First-principles data

InSbTeO$_6$ (space group No. 149) was studied in hybrid DFT (HSE06) (remark: doubtful: two programs disagree under PBEsol), where its computed direct gap E$_g$,dir equals 2.365 eV.

PtLaI (space group No. 164) (+2.25% biaxial strain in (0001), no Poisson relaxation) was studied in rev-vdW-DF2, where its computed direct gap E$_g$,dir equals 1.124 eV.